compound, symmetry, system, method, remark, formation energy [eV]
IrLaPSi, "P4/nmm, No. 129", "neutral phosphorus vacancy defect, pure-element reservoirs, 32-atom supercell", vdW-DF2, doubtful: it includes the strain energy of another functional's geometry, 1.51